Crystal, Symmetry, Case, Theory, Remark, Result, measured
tetragonal V2FeNi, "P4/mmm, #123", -, r²SCAN with spin–orbit coupling, -, magneto-crystalline anisotropy energy density K_MCA 0.18 MJ/m³; E_MAE 0.014 meV per magnetic atom; magnetic anisotropy field HK 1.1 T; magnetic hardness parameter 1.15; theoretical (BH)_max 34 kJ/m³, -
orthorhombic IrPd5Zn6, "Cmmm, #65", 193Ir Mössbauer parameters, r2SCAN, -, Ir Mössbauer ΔEQ -0.53 mm/s; principal component of the electric field gradient at the iridium site -3.41 ×10²¹ V/m²; iridium electric field gradient (EFG) asymmetry parameter 0.29, -
Ca2CdP2, Cmc21, -, HSE06 with spin–orbit coupling, -, "S (undoped, 900 K) -261 μV/K", -
orthorhombic Mn6FeCo5, "Immm, #71", -, r²SCAN with spin–orbit coupling, -, orbital moment μL of Fe for spins parallel to the a axis 0.059 Bohr magnetons, -
6H-ZnSe, "P6_3mc, #186", -, r2SCAN, -, hole polaron effective mass 1.1 m_0, -
tetragonal Nb2PtAu, "I4/mmm, #139", 197Au Mössbauer parameters, r2SCAN, -, Au Mössbauer ΔEQ -1.40 mm/s; principal component of the electric field gradient at the gold site -13.2 ×10²¹ V/m²; gold electric field gradient (EFG) asymmetry parameter 0.00, -
chalcopyrite CuInS2, "I-42d, #122", antisite copper on the indium sublattice (CuIn), HSE06, -, E(-1/0) - E_VBM 0.19 eV; E_CBM - E(-1/0) 1.00 eV; E(-2/-1) - E_VBM 0.87 eV; E_CBM - E(-2/-1) 0.32 eV, -
Zr2FeIn, P4/mmm, -, r2SCAN, -, mean spins by Hirshfeld partitioning (Fe) 1.88 μB, -
orthorhombic Ti2Rh5Au, "Pbam, #55", 197Au Mössbauer parameters, r2SCAN, -, Au Mössbauer ΔEQ -0.71 mm/s; principal component of the electric field gradient at the gold site -6.63 ×10²¹ V/m²; gold electric field gradient (EFG) asymmetry parameter 0.26, -
cubic Sc2GeSe4, "Fd-3m, #227", antisite germanium on the selenium sublattice (GeSe), HSE06, -, E(0/+1) - E_VBM 0.22 eV; E_CBM - E(0/+1) 1.03 eV; E(-1/0) - E_VBM 0.67 eV; E_CBM - E(-1/0) 0.57 eV; E(-2/-1) - E_VBM 0.81 eV; E_CBM - E(-2/-1) 0.44 eV, -
orthorhombic NiPd6Ga2, "Fmmm, #69", -, r²SCAN with spin–orbit coupling, -, Ni orbital magnetic moment (spin quantization axis along c) 0.081 Bohr magnetons, -
In0.5625Al0.4375P0.3125Sb0.6875/GaP0.0625Sb0.9375 on GaSb(001), -, -, HSE06 with spin–orbit coupling, -, conduction band offset Ec(GaP0.0625Sb0.9375) − Ec(In0.5625Al0.4375P0.3125Sb0.6875) -0.200 eV; calculated Eg(In0.5625Al0.4375P0.3125Sb0.6875) 1.039 eV, -
triclinic HfZr3O8, "P1, #1", "substitutional niobium impurity at the hafnium site (NbHf), at the defect's most favorable μ limit", r²SCAN with HSE06 band edges, -, formation energy with the Fermi level at midgap -0.72 eV, -
"I-42d MgSiAs2(001) on F-43m AlAs(100), coincidence cell 2", -, -, r²SCAN+rVV10, -, interfacial separation energy per unit area 2.39 J/m2, -
Al5P3S3, Pmm2, -, r²SCAN with spin–orbit coupling, -, intrinsic electron or hole concentration at 900 K 6.3e+14 per cm³, -
trigonal Ba3SrSi2O8, "P-3m1, #164", negative charge carriers (e⁻), HSE06 with spin–orbit coupling, -, absolute Seebeck coefficient S(T = 900 K) at doping level N = 1e+18 cm⁻³ -662 μV/K; absolute Seebeck coefficient S(T = 900 K) at doping level N = 1e+19 cm⁻³ -467 μV/K; absolute Seebeck coefficient S(T = 900 K) at doping level N = 1e+20 cm⁻³ -289 μV/K; absolute Seebeck coefficient S(T = 900 K) at doping level N = 1e+21 cm⁻³ -147 μV/K, -
orthorhombic Ba3SrSn2, "Ibam, #72", -, r²SCAN with spin–orbit coupling, "The undoped crystal's own electrons and holes change the coefficient by 10 μV/K or more up to 10¹⁸ per cm³ at 300 K, up to 10¹⁹ at 600 K and up to 10²⁰ at 900 K, and the second set's often at heavier doping and lower temperature too. Those values hang on the gap, and on giving electrons and holes the same relaxation time. r2SCAN usually makes a gap too narrow", intrinsic Sbb(300 K) -70 μV/K; intrinsic Sbb(900 K) -254 μV/K, -
TbBi₂O₄Br, "P4/mmm, #123", "Fe on the Tb site, in the growth that favours it most", r²SCAN with HSE06 band edges, -, E_form at the VBM (q = +1) 0.96 eV, -
orthorhombic Ba2Si5N8, "Pmn2_1, #31", "interstitial silicon (Si_i), at the defect's most favorable μ limit", r²SCAN with HSE06 band edges, further charges may be stable, E_form at the VBM (q = +4) -2.14 eV; E_form at the VBM (q = +3) -0.27 eV; E_form at the VBM (q = +2) 0.87 eV, -
CsSb, P212121, -, r²SCAN+rVV10 shifted to the HSE06 gap, -, direct absorption edge (α = 10 μm⁻¹) 1.94 eV, -
"amorphous nickel-zirconium-niobium (55 at.% Ni, 32 at.% Zr and 13 at.% Nb)", -, -, r2SCAN, a learned potential made the glass; the density missed its lab check, Young's modulus (Y) 89.617 GPa; mean coordination by solid-angle shells 12.030; mean bond length by solid-angle shells 2.79 Å, -
orthorhombic Ba2VN3, "Cmce, #64", "substitutional tungsten impurity at the vanadium site (W_V), at the defect's most favorable μ limit", r²SCAN with HSE06 band edges, further charges may be stable, formation energy with the Fermi level at midgap -0.70 eV, -
amorphous Hf2Si2N2O5, -, substitutional selenium impurity at the oxygen site (SeO), HSE06, this method missed its lab check in oxides; a learned potential made the glass, "1σ site-to-site variation in the vertical trap level above EV, charge state change +2 to +1 0.24 eV; 1σ site-to-site variation in the vertical trap level above EV, charge state change +1 to 0 0.59 eV", -
R-3c Al2O3(0001) on top of Fm-3m PbS(111), -, -, r²SCAN+rVV10 with HSE06 band edges, this method missed its lab check, conduction band offset Ec(Al2O3) − Ec(PbS) 3.89 eV, -
LaAuInGa2, Imm2, -, r2SCAN, -, magnitude of CQ(Au) 66.0 MHz; highest-frequency Au NQR line 34.1 MHz, -
Y2VIr4Si3, P-4m2, -, r²SCAN with spin–orbit coupling, -, magneto-crystalline anisotropy energy density K_MCA 0.20 MJ/m³; E_MAE 0.21 meV per magnetic atom, -
Ta2Ir2In, P4/mbm, -, r2SCAN, -, tantalum electric field gradient (EFG) asymmetry parameter 0.13; principal component of the electric field gradient at the iridium site -12.9 ×10²¹ V/m²; iridium electric field gradient (EFG) asymmetry parameter 0.67, -
CaMnZnP, P4/nmm, -, r²SCAN with spin–orbit coupling, -, magneto-crystalline anisotropy energy density K_MCA 0.18 MJ/m³, -
triclinic ZnAl2SeS3, "P1, #1", -, r2SCAN, -, "rms displacement of Zn along the a axis at 298 K 0.105 Å; rms vibrational amplitude of Zn in the b direction at 298 K 0.104 Å; root mean square atomic displacement (Zn, ∥ c, 298 K) 0.107 Å; rms displacement of Al along the a axis at 298 K 0.094 Å; rms vibrational amplitude of Al in the b direction at 298 K 0.095 Å; root mean square atomic displacement (Al, ∥ c, 298 K) 0.090 Å", -
tetragonal Ni12P5, -, -, r2SCAN, -, position of the lowest plasmon resonance 20.66 eV, -
hcp Tb, -, -, r²SCAN+rVV10, in its own antiferromagnetic order; 4f moments left out, magnetization M 0.00 Bohr magnetons per atom, saturation moment per atom 9.24 μB (extrapolated to 0 K)
tetragonal Fe3Pd2, "P4/mmm, #123", -, r²SCAN with spin–orbit coupling, -, magneto-crystalline anisotropy energy density K_MCA 0.82 MJ/m³; E_MAE 0.11 meV per magnetic atom; magnetic anisotropy field HK 1.2 T; magnetic hardness parameter 0.59; theoretical (BH)_max 579 kJ/m³, -